First-principles data

We ran PET-OMat-S (machine-learned potential) on monoclinic Pd2TaHfSi4 [Pm] (under biaxial strain of -1% in the (100) plane) and found that its energy relative to the unstrained cell is 1.887 meV/atom and its mean in-plane stress, positive in tension is -2.033 GPa.
When trigonal Ga2InAlO6 [P-3m1] (under biaxial strain of +1.5% in the (10-10) plane) is calculated with GGA-PBE, the energy relative to the unstrained cell is 3.395 meV/atom and the mean in-plane stress, positive in tension is 3.445 GPa.
When orthorhombic Hf2SrBaO6 [Amm2] (+2% equibiaxial strain in (001), other strain components zero) is calculated with SevenNet-0 (machine-learned potential), the energy relative to the unstrained cell is 13.48 meV/atom and the mean in-plane stress, positive in tension is 7.109 GPa.
When HfTi2VO8 [Pmmm] (+2% uniaxial strain along [001], other dimensions held) is calculated with MACE-MPA-0 (machine-learned potential), the energy relative to the unstrained cell is 5.408 meV/atom and the uniaxial stress, positive in tension is 7.523 GPa.
We ran GGA-PBEsol on orthorhombic Ag5PS4Cl2 [Amm2] (+1.12% shear, axes [001] and [100]) and found that its energy relative to the unstrained cell is 0.105 meV/atom and its shear stress is 0.152 GPa.
When zircon-type scandium phosphate [I41/amd] (uniaxial strain ε = -0.75% along [110]) is calculated with GGA-PBEsol, the energy relative to the unstrained cell is 0.218 meV/atom and the uniaxial stress, positive in tension is -0.846 GPa.
When orthorhombic ordered Ga0.25Al0.75As [Amm2] (under biaxial strain of -2.4% in the (100) plane) is calculated with GFN1-xTB (tight binding), the energy relative to the unstrained cell is 9.374 meV/atom and the mean in-plane stress, positive in tension is -2.804 GPa.
When monoclinic ZnMgSi2N4 [Pc] (+1.8% shear, axes [010] and [001]) is calculated with GGA-PBE, the energy relative to the unstrained cell is 1.203 meV/atom and the shear stress is 2.004 GPa.
We ran MACE-MPA-0 (machine-learned potential) on HfNb4C5 [R-3m] (+2.4% biaxial strain in the (0001) plane, other dimensions held) and found that its energy relative to the unstrained cell is 28.14 meV/atom and its mean in-plane stress, positive in tension is 15.30 GPa.
We ran PET-OMat-S (machine-learned potential) on tetragonal Al2NiRu [P4/mmm] (uniaxial strain ε = +3.6% along [001]) and found that its energy relative to the unstrained cell is 10.51 meV/atom and its uniaxial stress, positive in tension is 6.909 GPa.
We ran MACE-MPA-0 (machine-learned potential) on tetragonal Al2CoRh [P4/mmm] (uniaxial strain ε = -0.75% along [100]) and found that its energy relative to the unstrained cell is 0.641 meV/atom and its uniaxial stress, positive in tension is -2.156 GPa.
When a two-dimensional crystal of ordered In0.5Ga0.5S (biaxial strain ε∥ = +1%) is calculated with GGA-PBE, the energy relative to the unstrained cell is 1.245 meV/atom and the mean in-plane stress, positive in tension is 0.812 N/m.
When half-Heusler BiCoZr (uniaxial [110] strain of +1.5%, laterally clamped) is calculated with DFT-LDA, the energy relative to the unstrained cell is 3.188 meV/atom and the uniaxial stress, positive in tension is 3.455 GPa.
When rhombohedral CdK4P2 [R-3m] (uniaxial [11-20] strain of +1.6%, laterally clamped) is calculated with GGA-PBEsol, the energy relative to the unstrained cell is 0.850 meV/atom and the uniaxial stress, positive in tension is 0.478 GPa.
We ran GFN1-xTB (tight binding) on monoclinic SnSi3CGe3 [Cm] (under biaxial strain of -2.25% in the (001) plane) and found that its energy relative to the unstrained cell is 8.298 meV/atom and its mean in-plane stress, positive in tension is -3.007 GPa.
We ran PET-OMat-S (machine-learned potential) on MoRu4 [P-6m2] (+2% biaxial strain in the (0001) plane) and found that its energy relative to the unstrained cell is 17.22 meV/atom and its mean in-plane stress, positive in tension is 9.388 GPa.
We ran PBE+D3 on cubic AlN (aluminum nitride) [Fm-3m] (uniaxial strain ε = -1% along [111]) and found that its energy relative to the unstrained cell is 1.861 meV/atom and its uniaxial stress, positive in tension is -6.868 GPa.
We ran PET-OMat-S (machine-learned potential) on tetragonal CrNb2Hf2N5 [I4/mmm] (under biaxial strain of +2.4% in the (001) plane) and found that its energy relative to the unstrained cell is 17.65 meV/atom and its mean in-plane stress, positive in tension is 10.20 GPa.
We ran WC on TaVO5 [Pmn21] (+1.6% biaxial strain in the (010) plane, other dimensions held) and found that its energy relative to the unstrained cell is 8.499 meV/atom and its mean in-plane stress, positive in tension is 6.249 GPa.
We ran PET-MAD-S 1.6 (machine-learned potential) on tetragonal AlGaIn2P4 [I-4] (under biaxial strain of -2% in the (100) plane) and found that its energy relative to the unstrained cell is 5.694 meV/atom and its mean in-plane stress, positive in tension is -2.103 GPa.
We ran GGA-PBEsol on orthorhombic NiPd3Co4 [Amm2] (under biaxial strain of -3% in the (001) plane) (remark: doubtful) and found that its energy relative to the unstrained cell is 25.48 meV/atom.
We ran MACE-MPA-0 (machine-learned potential) on tetragonal Ti2ZrHfO8 [I-4] (+2.4% equibiaxial strain in (001), other strain components zero) and found that its energy relative to the unstrained cell is 20.07 meV/atom and its mean in-plane stress, positive in tension is 11.62 GPa.
When rhombohedral Zn3Cd3MgSe7 [R3m] (under biaxial strain of +1.5% in the (0001) plane) is calculated with PET-OMat-S (machine-learned potential), the energy relative to the unstrained cell is 3.344 meV/atom and the mean in-plane stress, positive in tension is 1.298 GPa.
When B2 rubidium iodide (under biaxial strain of +1% in the (001) plane) is calculated with r²SCAN, the energy relative to the unstrained cell is 0.652 meV/atom and the mean in-plane stress, positive in tension is 0.323 GPa.